Computed values

The (010) surface of OsSeS (space group Pca21) was studied in r²SCAN, where its surface energy equals 1.28 J/m².

Within r²SCAN, the (210) surface of CaGeWO6 (space group Pna21) is found to have a surface energy of 1.01 J/m².

Within r²SCAN, the Hf$_{12}$O$_{23}$ (130) surface (space group Cm) is found to have a surface energy of 1.11 J/m².

The (111) surface of purple plague (AuAl2) (space group Fm-3m) was studied in r²SCAN, where its surface energy equals 1.21 J/m².

The (100) surface of HfZr2TaC2N2 (space group Cmmm) was studied in r²SCAN, where its surface energy equals 1.59 J/m².

The (100) surface of Cu2HfI6 (space group P1) was studied in r²SCAN+D4, where its surface energy equals 0.08 J/m².

Within r²SCAN, the Ag$_{48}$HgS$_{23}$ (102) surface (space group Amm2) (remark: perhaps lowered by a distortion) is found to have a surface energy of 0.47 J/m².

Within r²SCAN, the As$_{3}$C$_{12}$F$_{32}$N$_{12}$Re (001) surface (space group P1) is found to have a surface energy of 0.01 J/m².

Within r²SCAN+rVV10, the (201) surface of Sn2Se3 (space group C2/m) is found to have a surface energy of 0.22 J/m².

the ordered In$_{0.75}$Ga$_{0.25}$Sb (100) surface (space group P$\bar{4}$3m) was studied in r²SCAN+rVV10, where its surface energy equals 0.71 J/m².

the ordered RhGa$_{0.5}$Al$_{0.5}$ (331) surface (space group Fm$\bar{3}$m) was studied in r²SCAN, where its surface energy equals 1.91 J/m².

The (12-32) surface of Na2Ba3Sr3Ca2B6N12 (space group R-3m) was studied in r²SCAN (remark: perhaps lowered by a distortion), where its surface energy equals 0.99 J/m².

the Cd$_{12}$OTe$_{15}$Zn$_{4}$ (10$\bar{1}$1) surface (space group R3m) was studied in r²SCAN, where its surface energy equals 0.24 J/m².

Within r²SCAN, the AlCo$_{2}$Si$_{3}$ (111) surface (space group Pn$\bar{3}$m) (without spin polarization) is found to have a surface energy of 1.68 J/m².

Within r²SCAN, the Cd$_{2}$GeHgS$_{6}$Sr (201) surface (space group Cc) (remark: perhaps lowered by a distortion) is found to have a surface energy of 0.41 J/m².

The (010) surface of GaGe2Si15Te2 (space group Cmc21) was studied in r²SCAN+D4, where its surface energy equals 1.40 J/m².